Simulation summary

Compound  Space group  System  Theory  Result
Cu1 Fe1 O12 V4  P-1  -  DFT (LDA)  E_f -2.25 eV atom⁻¹
ordered Ga0.5Al0.5N  P3m1  -2.4% equibiaxial strain in (0001)  DFT-PBE  electron band mass 0.25 m₀